Simulation summary

| compound | case | functional | remark | Et − Ev (+2/0), a-ZrO2 [eV] |
|---|---|---|---|---|
| near-interfacial V_O defect with one S atom added, a-ZrO2 on a-Al2O3 | 0.1 angstroms inside the Al2O3 (amorphous) from interface 1 | HISS | one site in one model; the same calculation in HSE06 missed its lab check | 2.69 |